Calculated properties

the gas-phase reaction Al(C2H5)2(acac) → Al(CH3C(O)CHC(CH2)O)(C2H5) + C2H6, acac: acetylacetonate / rev-vdW-DF2//PBE0-D3(BJ) (remark: not checked against measurements) / ΔH_rxn at 298 K: 87.0 kJ/mol
3C-carborundum (F-43m), O_C, 3C polytype, charge +1, spin 1/2, about Td symmetry, nucleus: C with 4 Si at 1.88 to 1.89 Å, 3.5 Å from the atom with the most spin, mean of 12 alike / r²SCAN on HSE06 geometries (remark: the cell is far too small for this state; in a test radical the isotropic part was over 25% off the all-electron value) / isotropic HFCC for ¹³C: 1.37 MHz / anisotropic ¹³C HFC A_aniso (A∥ = A_iso + 2A_aniso): -0.02 MHz
atomic H adsorbed on GaN(0001), with three Cl for every four top Ga atoms, coverage 0.95 per nm² / ωB97M-V//r²SCAN+rVV10 (remark: not checked against measurements; the slab has an unscreened polarization field; a bond of the surface opens) / electronic adsorption energy ΔE_ads, exothermic negative: -0.78 eV / E_ads (vs. ½ H2): 1.57 eV
aqueous-phase [Ni(C3H2O4)(OH)(H2O)3]−, octahedral, triplet, ligand bound by 2 carboxyl O; ligand, in any protonation state: malonate / ωB97M-V/SMD//B3LYP-D4 with no outer waters / highest occupied orbital eigenvalue ε_H: -9.170 eV / E_LUMO (possibly a diffuse state): 0.699 eV / solvation free energy (continuum model): -372.6 kJ/mol / dipole moment relative to the centre of mass: 13.49 D
gas-phase reaction VCl3(OSiMe3) → VCl3 + OSiMe3 / CCSD(T)//PBE0-D3(BJ) (remark: not checked against measurements; the program warned about an electronic state) / ΔH_diss(298 K) of the bond: 422.7 kJ/mol
decomposition of chemisorbed or physisorbed CH4 to surface-bound CH3 and H on Al/Ir-terminated IrAl(110) / optB88-vdW//rev-vdW-DF2 (remark: not checked against measurements) / surface reaction energy ΔE, each adsorbate in its own cell: 0.00 eV
appearance of H⁺ from gaseous CH2CHO under electron impact (co-products: CHCHO + 2 e⁻), parent molecule: vinoxy radical / r²SCAN-D4//ωB97X-D3(BJ) (remark: not checked against measurements; a species has a lower, rearranged form) / thermochemical threshold at 0 K: 18.15 eV
ZrO2:Ba (Pca2₁, 3.12% cation-site substitution, 1.56% of O sites vacant for charge balance), (001) film at +1% biaxial strain, one quasi-random Zr31BaO63 cell, single domain, axis 1 the long one and 3 along the polarization as counted from fluorite / PBEsol (remark: not checked against measurements) / elastic constant C11: 299 GPa / elastic constant C22: 332 GPa / elastic constant C33: 328 GPa / elastic constant C23: 107 GPa / elastic constant C13: 90 GPa / elastic constant C12: 105 GPa